Sc3AlC in Cmmm; r2SCAN (remark: doubtful); ρ(300 K): 98 μΩ·cm
CsKCd2As2 in P4mm; PET-OMAD-S (machine-learned potential); atomic volume: 29 Å^3/atom
MgSc3C in Pm-3m; vdW-DF-cx; calculated band gap: 0.0 eV
RuAl3 in P4/nmm; rev-vdW-DF2; atomic volume: 14 Å^3/atom
germanium(IV) oxide (GeO2) in I4_1/amd; r2SCAN; mass density: 5.602 g/cc; average nearest-neighbour interatomic distance: 1.871 Å; a-axis lattice constant: 3.706 Å; lattice constant c: 9.034 Å; d_min(Ge–any atom): 1.871 Å; vs measured: GeO2 (tetragonal, P42/mnm): density = 6.24 g/cm³
W4C3 in Cmmm; PET-MAD-S 1.6 (machine-learned potential); ΔH_f: 0.1 eV per atom
K4AuCl3 in Pm-3m; PBEsol (remark: without LO-TO splitting); highest phonon wavenumber at q = 0 (without LO–TO splitting): 137 cm-1
CdHg2MgS4 in Cm; r2SCAN; atomic volume: 25 Å^3/atom